{"compound": "amorphous In-Ga oxide (In:Ga = 3:1)", "system": "O atom (bonded to 3 In; to 4 In without the defect; 3.06 Å from the defect) at an O vacancy with one H 3.7 Å away (charge -1; as H on metal; the missing O was bonded to 2 In and 1 Ga; the metals nearest to the vacant site are In at 2.0 Å, In at 2.0 Å, In at 3.4 Å, In at 3.4 Å and In at 3.5 Å)", "method": "DFT-r2SCAN", "remark": "such values missed their lab check; a learned potential made the glass; metals trap two of the electrons, and in HSE06 such forms are almost never as stable as charge +1", "¹⁷O C_Q [MHz]": 4.46, "asymmetry parameter of the nuclear quadrupole interaction": 0.25}
{"compound": "reaction AlH3(N(CH3)3)* → AlH3* + N(CH3)3* on Rh(111) precovered with 1.9 acac per nm²", "system": "1.57 nm² cell, acac: acetylacetonate", "method": "RPBE//rev-vdW-DF2", "remark": "it may split as it lands; the barrier may be too high, as the path starts above the reactants' lowest state; only an estimate, as no saddle converged", "forward barrier E_a,fwd, referenced to the adsorbed reactant [eV]": 2.44}
{"compound": "the reactant complex of the gas-phase oxidative addition Ru(CO)3 + PH3 → RuH(PH2)(CO)3", "system": "singlet", "method": "r2SCAN-D4//ωB97X-D3(BJ)", "remark": "not checked against measurements", "ΔH(298 K) relative to separated reactants [kJ/mol]": -162.5}
{"compound": "clean Mo(110) surface after addition of 7.2 Cl/nm²", "system": "recoil ejection of MoCl from the surface, collective kick of the MoCl unit (shared ligands in) along the surface normal, outward, 10 Mo–Mo, 1 Mo–Cl and 2 Cl–Mo bonds to the surface, Mo at −1.90 Å relative to the highest atom, 0.84 nm² cell, 0 K", "method": "DFT-r2SCAN", "mean Mo-Mo bond length between it and the surface before the kick [Å]": 2.90, "Mo–Cl distance (bond to the surface, before recoil) [Å]": 2.67, "pre-kick mean Cl-Mo bond length to the surface [Å]": 2.52, "Mo-Cl interatomic distance within the group, before the kick [Å]": 2.68, "pre-recoil total Bader charge of the fragment [e]": -0.34, "q(Mo) of the kicked atom (Bader partitioning, before recoil) [e]": 0.24}
{"compound": "Mo3Si", "space_group": "Pm-3n", "system": "V migration by the vacancy mechanism, on Mo's site, paired with a vacancy of Mo", "method": "DFT-r2SCAN", "remark": "not checked against measurements", "E_b(solute–vacancy), with E_b > 0 for attraction [eV]": -0.04}
{"compound": "near-interface N_Si at a Si dangling-bond site (C_3 back-bonds) in the SiO₂ on 4H-SiC(112̄0) system", "system": "0.8 Å into the 4H-SiC from interface 2", "method": "DFT-HSE06", "remark": "one site in one model", "spin-only total magnetic moment of the supercell, charge state -2 [μ_B]": 0.00, "d(N–C), shortest bond of the N atom, q = -2 [Å]": 1.511, "IAO charge on the nitrogen atom (q = -2) [e]": -0.60}
{"compound": "rutile SnO2", "space_group": "P42/mnm", "system": "Al on Sn's site next to In on Sn's site, in its lowest form at each charge", "method": "DFT-r2SCAN", "remark": "the supercell may bias an open shell's anisotropy; not checked against measurements", "minimum principal component of the elastic dipole tensor, charge state -1, Fermi level at the valence band maximum (positive for expansion) [eV]": -7.4, "middle eigenvalue of the elastic dipole tensor, charge state -1, E_F at the valence band maximum (positive for lattice expansion) [eV]": -3.8, "maximum principal elastic dipole, charge -1, E_F − E_VBM = 0 (positive for expansion) [eV]": -3.2}
{"compound": "MeOH adsorbed on fluorinated α-Al2O3(0001), with 5.1 terminal F and 5.1 bridging F per nm²", "system": "intact molecule, surface coverage 0.73 nm^-2", "method": "r2SCAN+rVV10", "remark": "not checked against measurements; a bond of the surface opens", "E_ad (negative values indicate attraction to the surface) [eV]": -1.62}
{"compound": "aqueous-phase scission of the germanium–silicon bond in GeH₂F-SiH₃ (a molecular model for SiGe) by the OH⁻ ion", "system": "3 added explicit waters, c(etchant) = 1 mol/L, along the associative path", "method": "PBE0-D3(BJ)/SMD//B3LYP-D4", "remark": "this method missed its lab check", "complexation free energy at 25 °C (reactant complex minus separated reactants) [kJ/mol]": 31.4, "relative Gibbs energy of intermediate 1 (adduct, 25 °C, separated reactants = 0) [kJ/mol]": -3.1, "Gibbs free energy of the second intermediate (bond cleaved, new group on the central atom) relative to the separated reactants at 25 °C [kJ/mol]": 76.1, "ΔG(INT3) vs. separated reactants (bond broken, new group on the center, 25 °C) [kJ/mol]": 82.2, "ΔG‡ of TS4 (H transfer) measured from the separated reactants at 25 °C [kJ/mol]": 85.5, "Gibbs free energy of the product complex relative to the separated reactants at 25 °C [kJ/mol]": -9.4}
{"compound": "TiN-on-TiN(100) thermal ALD (N/Ti-terminated starting surface, Ti(CH₃)Cl₃ pulse then N₂H₄ pulse)", "system": "doses: 10 Pa for 2 s then 100 Pa for 10 s, with 5 s purges", "method": "a mean-field microkinetic model on r2SCAN+rVV10//rev-vdW-DF2 (worse than guessing on published processes)", "remark": "this model missed its lab check; the model lacks some of a nitride's states, so a lack of growth may be false; growth from the precursor alone may be false; the model has no sink for the precursor's carbon, so any that stays limits growth; no growth of TiN; that may be false, as this functional puts deposition too far uphill", "net N gain per ALD cycle at a substrate temperature of 400 °C [atoms/nm²]": 0.00, "net Ti gain per ALD cycle at a substrate temperature of 400 °C [atoms/nm²]": 0.00}
{"compound": "Ni substituting for Si at the coincidence interface of C54 TiSi2(001) with two sheets of graphene", "system": "one solute atom per 0.59 nm², matched at 1:4 surface cells, rotated by 0.1°, graphene strained by -2.8% and -3.4%, with a the shortest axis and c the longest", "method": "rev-vdW-DF2", "remark": "the same calculation in r2SCAN missed its lab check; an idealized interface, with no sites tried inside the graphene; the fracture surfaces are metastable", "Rice-Wang change in work of separation per solute atom, solute on the TiSi₂ fracture surface (negative if embrittling) [eV]": 0.11}
{"compound": "gas-phase ion-pair formation e⁻ + CoCp(vtms) → Co(vtms)⁺ (rearranged) + Cp⁻ + e⁻", "system": "vtms: vinyltrimethylsilane", "method": "B2GP-PLYP-D3(BJ)//ωB97X-D3(BJ)", "remark": "not checked against measurements; spin-contaminated", "thermodynamic threshold energy at 0 K [eV]": 7.27}
{"compound": "a-InZnO (In:Zn = 5:1)", "system": "O atom (neighbours In at 2.06 Å (which has 4 O), In at 2.12 Å (5 O), In at 2.15 Å (6 O); 2.56 Å from the defect) at an O vacancy with one H 2.3 Å away (charge 0; as H on metal; the missing O was bonded to 3 In; the metals nearest to the vacant site are In at 1.9 Å, In at 2.1 Å, In at 2.2 Å, In at 2.9 Å and In at 3.3 Å)", "method": "LAK on r2SCAN geometries", "remark": "not checked against measurements; a learned potential made the glass; it may ionize in a larger cell; this form is never the stable one in HSE06", "isotropic ¹⁷O hyperfine constant a_iso [MHz]": -69.0, "¹⁷O hyperfine tensor eigenvalue closest to zero [MHz]": -53.0, "intermediate-magnitude ¹⁷O A-tensor principal component [MHz]": -54.0, "¹⁷O hyperfine principal value (largest in magnitude) [MHz]": -99.0}
{"compound": "a free-standing (101) film of 6 cation layers cut from tetragonal (P42/nmc) Hf0.5Zr0.5O2", "system": "indexed on a 3.6 × 3.6 × 5.2 Å cell, Hf and Zr in alternate planes, bare, doped with 1 Ge for Hf per 45 Å² cell, dopants in the outermost cation layer", "method": "r2SCAN+rVV10", "remark": "not checked against measurements", "layer-resolved mean bond-vector change on doping, cation layer 1 from the dopant side [Å]": 0.33, "layer-resolved mean bond-vector change on doping, cation layer 2 from the dopant side [Å]": 0.18, "layer-resolved mean bond-vector change on doping, cation layer 3 from the dopant side [Å]": 0.05, "layer-resolved mean bond-vector change on doping, cation layer 4 from the dopant side [Å]": 0.02, "layer-resolved mean bond-vector change on doping, cation layer 5 from the dopant side [Å]": 0.01, "layer-resolved mean bond-vector change on doping, cation layer 6 from the dopant side [Å]": 0.01}
{"compound": "CuAl₂ (copper dialuminide)", "space_group": "I4/mcm", "system": "freestanding (100) thin film (t = 0.8 nm), 8 atomic layers, Al termination on both faces, as-cut d_12 = 1.09 Å to the subsurface Al layer, ordered H overlayer on the top face, coverage 3.5 atoms nm⁻²", "method": "PBEsol on rescaled r2SCAN geometries", "remark": "not checked against measurements", "adsorption energy per H atom relative to ½ H₂ (negative = bound, no ZPE) [eV]": 0.00}
{"compound": "PF₃-precovered Ir(111) (2.9 PF₃ per nm²) with adsorbed CH₃O", "system": "1.03 nm² of surface per periodic cell", "method": "rev-vdW-DF2", "q_Bader(ads) [e]": -0.38, "adsorption-induced work function change [eV]": -0.32, "highest-frequency harmonic mode of the adsorbate [cm^-1]": 3019}
{"compound": "NbAs (niobium arsenide)", "space_group": "I4₁md", "system": "freestanding (100) thin film (t = 0.69 nm), 4 atomic planes, ordered array of 2.4 N adatoms per nm² on the upper surface, at 300 K, current flow in the [010] direction", "method": "PBEsol on rescaled r2SCAN geometries", "remark": "not checked against measurements; functionals differ widely on its moments", "ballistic conductance per unit width G/W [G₀/nm]": 2.66, "ballistic conductance per unit cross-sectional area [×10¹⁵ S/m²]": 0.300, "bulk-normalized ballistic conductance per area": 5.52, "(σ/τ)/(σ/τ)_bulk at equal constant τ": 1.80, "majority-spin fraction of the ballistic conductance [%]": 43, "ballistic conductance normalized to the clean-film value in the same crystallographic direction": 0.603}
{"compound": "aqueous [Mg(C2H7O7P2)(H2O)4]⁺", "system": "octahedral, singlet, ligand bound by 2 phosphoryl O, protonated at alcohol O and phosphoryl O ×3; ligand, in any protonation state: 1-hydroxyethane-1,1-diphosphonate", "method": "B3LYP-D4/C-PCM with no outer waters", "highest ν_harm [cm^-1]": 3842}
{"compound": "reaction Ti(N(CH3)2)3(Cp)* → Ti(cyclo[CCHCHCHCH])(N(CH3)2)3* + H* on Si-terminated C54-TiSi2(111) precovered with 2.8 (Cp) per nm²", "system": "1.82 nm² of surface per periodic cell", "method": "harmonic transition-state theory on r2SCAN+rVV10//rev-vdW-DF2", "remark": "the same calculation in rev-vdW-DF2 missed its lab check on clean surfaces' barriers; may be too fast, as any rise to the separated fragments isn't counted", "lg(k_fwd/s⁻¹) at 200 °C": -7.9, "lg(k_fwd/s⁻¹) at 300 °C": -4.7, "lg(k_fwd/s⁻¹) at 400 °C": -2.5, "log₁₀ of the reaction probability per gas-surface collision at 300 °C, without blocking by the layer": -16.6}
{"compound": "bare θ-TaN(0001), ending in Ta", "system": "Cl atom (in Cl2Mo; bonded to Mo, and to 3 Ta of the surface) of reacted MoCl5 (split into Cl2Mo (on Ta) and 3 × Cl (on Ta)), coverage 1.12 per nm²", "method": "r2SCAN+rVV10", "remark": "the surface is metastable, as it has a lower form; other products may be lower", "Cl–Mo bond length [Å]": 2.39, "shortest Cl–Ta bond length to the surface [Å]": 2.50, "d_max(Cl–Ta_surf) [Å]": 2.64, "height h above the top non-H atom of the adsorbate-free slab [Å]": 1.9}
{"compound": "self-trapped holes (a peroxide at charge +2) in amorphous Ga-Zn oxide (Ga:Zn = 1:5)", "system": "on atoms within a few Å of an O site at the top of the valence band, originally bonded to Zn at 1.90 Å, Zn at 1.98 Å, Zn at 1.98 Å, Zn at 2.01 Å, Fermi level at the conduction band minimum, against the perfect film", "method": "DD-PBE0", "remark": "a learned potential made the glass; not checked against measurements, and a related check on crystals missed; a single hole may be bound too weakly; one site in one model; includes a lasting rearrangement of the glass", "E^f (q = +1) [eV]": 2.73}
{"compound": "amorphous SiO₂ (1.4 free OH per nm²)", "system": "ligand transfer O* + POCl3 → O-POCl2* + Cl*, which hands Cl to a top Si atom (originally bonded to 4 O), simulation cell with a 1.45 nm² cross-section parallel to the surface", "method": "transition-state theory on rev-vdW-DF2//r2SCAN+rVV10", "remark": "not checked against measurements; a lower path may exist; one patch of a glass that a learned potential made; the site is in a strained three-membered ring; the surface is metastable, as it has a lower form", "log10 of the rate in s⁻¹ at which a free site reacts over the barrier with the gas at 1 Torr, 150 °C": -17.9, "log10 of the rate in s⁻¹ at which a free site reacts over the barrier with the gas at 1 Torr, 250 °C": -14.5, "log10 of the rate in s⁻¹ at which a free site reacts over the barrier with the gas at 1 Torr, 350 °C": -12.1, "base-10 logarithm of the forward rate constant in s⁻¹ at 150 °C, with the adsorbed state as the initial state": -13.8, "base-10 logarithm of the forward rate constant in s⁻¹ at 250 °C, with the adsorbed state as the initial state": -8.8, "base-10 logarithm of the forward rate constant in s⁻¹ at 350 °C, with the adsorbed state as the initial state": -5.5}
{"compound": "single Ru atom adsorbed on a pseudomorphic Rh bilayer on Cu(111)", "method": "transition-state theory on PBEsol", "remark": "not checked against measurements; a lower site may have been missed; the adatom is metastable, as it's lower once it enters or rearranges the surface; the adatom is partly embedded, or the surface buckles under it; probably depends on the cell's size; functionals disagree on its spin; the added element's arrangement is assumed; the prefactor is assumed, and may be tenfold off", "k_hop,2 per path, second-easiest direction (T = 25 °C) [s⁻¹]": 2.4e+07, "k_hop,2 per path, second-easiest direction (T = 100 °C) [s⁻¹]": 3.7e+08, "k_hop,2 per path, second-easiest direction (T = 250 °C) [s⁻¹]": 9e+09, "k_hop,2 per path, second-easiest direction (T = 400 °C) [s⁻¹]": 5.6e+10}
{"compound": "antiparallel bilayer of GaSe-type AlS sliding from AbbA BaaB to AbbA CbbC stacking", "system": "registry given bottom first, anions in caps", "method": "DFT (LDA)", "remark": "not checked against measurements", "lattice parameter fixed to that of the isolated monolayer [Å]": 3.513, "sliding barrier out of AbbA BaaB stacking [meV per unit cell]": 13.11, "sliding barrier per area (out of AbbA BaaB stacking) [meV/Å²]": 1.227, "sliding energy barrier out of the AbbA CbbC stacking [meV per unit cell]": 8.00, "peak interlayer shear stress (out of AbbA BaaB stacking) [MPa]": 275}
{"compound": "TiN(001)–monoclinic HfO₂(010)–TiN(001) sandwich structure", "system": "F on N's site (in the electrode's outer plane; nearest its centre are F at 0.0 Å, Ti at 2.3 Å and Ti at 2.3 Å) in a stack", "method": "PBEsol on r2SCAN geometries", "remark": "atoms' shifts narrowly missed their lab check; one small model of the interface; the stack has a lower, rebuilt form", "mean initial-state Ti 2p core-level shift (CLS) in binding energy due to the defect for 4 atoms at 2.3 Å from its centre (lower in value of 2 inequivalent sets there) [eV]": -0.11, "initial-state Ti 2p core-level shift (CLS) in binding energy due to the defect for a single atom at 2.3 Å from its centre (higher in value of 2 inequivalent sites there) [eV]": 0.06, "initial-state O 1s binding energy shift due to the defect, for a single atom 2.8 Å from the defect centre [eV]": 0.16, "defect-induced initial-state N 1s binding-energy shift for one atom 2.9 Å from the defect center (lower-valued of 2 site types at that distance) [eV]": -0.09, "initial-state N 1s core-level shift (CLS) in binding energy due to the defect for a single atom at 2.9 Å from its centre (higher in value of 2 inequivalent sites there) [eV]": -0.02, "mean initial-state N 1s core-level shift (CLS) in binding energy due to the defect for 2 atoms at 3.0 Å from its centre (lower in value of 2 inequivalent sets there) [eV]": 0.06}
{"compound": "gaseous Ni(dmap)2", "system": "name: bis(1-dimethylamino-2-propoxo)nickel", "method": "binary-encounter-Bethe (BEB) theory on G0W0 levels//ωB97X-D3(BJ)", "remark": "not checked against measurements", "total electron ionization cross section at 50 eV [Å²]": 39.3, "total electron ionization cross section at 70 eV [Å²]": 42.3, "total electron ionization cross section at 100 eV [Å²]": 42.0, "total electron ionization cross section at 200 eV [Å²]": 34.7, "total electron ionization cross section at 500 eV [Å²]": 21.2, "total electron ionization cross section at 1000 eV [Å²]": 13.1}
{"compound": "CH₃OH(ads) on the mixed Mo–Si termination of tetragonal MoSi₂(110)", "method": "detailed balance with unit sticking on rev-vdW-DF2", "remark": "this method missed its lab check on binding energies", "log10 of the desorption rate constant in s⁻¹ at 200 °C": 7.6, "log10 of the desorption rate constant in s⁻¹ at 300 °C": 9.0, "log10 of the desorption rate constant in s⁻¹ at 400 °C": 10.0}
{"compound": "h-boron nitride", "space_group": "P6₃/mmc", "system": "Al–vacancy complex (AlB–VN), at the measured lattice, charge 0, spin 1/2, about C2 symmetry, nucleus: B with 3 N at 1.44 Å, 2.47 Å from the atom with the most spin, mean of 2 alike", "method": "PBEsol on HSE06 geometries", "¹¹B isotropic HFCC [MHz]": 12.2, "b(¹¹B) (A∥ = a + 2b) [MHz]": 1.62, "C_Q(¹¹B) [MHz]": 3.44, "site spin magnetisation (Voronoi-cell integration) [electrons]": 0.012}
{"compound": "bilayer of ZrSSe (S-Zr-Se from the bottom) sliding from AbC AbC to AbC BcA stacking", "system": "registry given bottom first, anions in caps", "method": "HSE06-D3(BJ) on r2SCAN+rVV10 geometries", "remark": "not checked against measurements", "change in the electrostatic potential step (top vacuum minus bottom vacuum) [mV]": -50.8, "2D switchable OOP polarization (half the absolute change in dipole moment per area) [pC/m]": 0.225}
{"compound": "reaction Pt(acac)2(g) → Pt(s) + 9/2 C(s) + 2 CO2(g) + 7/2 CH4(g)", "system": "acac: acetylacetonate", "method": "r2SCAN+rVV10//rev-vdW-DF2", "remark": "this method missed its lab check, putting depositions too far uphill", "electronic energy change of the reaction, ΔE [eV]": -3.88, "Gibbs free energy of reaction at 200 °C and 1 bar partial pressure of each gas [eV]": -6.97, "Gibbs free energy of reaction at 300 °C and 1 bar partial pressure of each gas [eV]": -7.55, "Gibbs free energy of reaction at 400 °C and 1 bar partial pressure of each gas [eV]": -8.11}
{"compound": "a-InZnO (In:Zn = 1:3)", "system": "O atom (bonded to 1 In and 3 Zn; 3.28 Å from the defect) (the higher in coupling of 2 such) at an O vacancy with one H 3.7 Å away (charge -1; as H on metal; the missing O was bonded to 4 Zn; the metals nearest to the vacant site are Zn at 1.3 Å, Zn at 1.7 Å, Zn at 1.7 Å, Zn at 2.8 Å and In at 3.3 Å)", "method": "HSE06 on r2SCAN geometries", "remark": "such values missed their lab check; a learned potential made the glass; it may ionize in a larger cell; metals trap two of the electrons, and in HSE06 such forms are almost never as stable as charge +1; includes a lasting rearrangement of the glass", "¹⁷O C_Q [MHz]": -2.67}
{"compound": "a-GaZnO (Ga:Zn = 1:1)", "system": "Ga atom (bonded to 4 O; 3.52 Å from the defect) at interstitial H (charge -1; as a hydroxyl; nearest metals Ga at 2.4 Å, Ga at 2.6 Å, Zn at 2.7 Å, Ga at 2.8 Å and Ga at 2.8 Å)", "method": "HSE06 on r2SCAN geometries", "remark": "such values missed their lab check; a learned potential made the glass; metals trap two of the electrons", "gallium-71 quadrupolar coupling C_Q [MHz]": 12.4}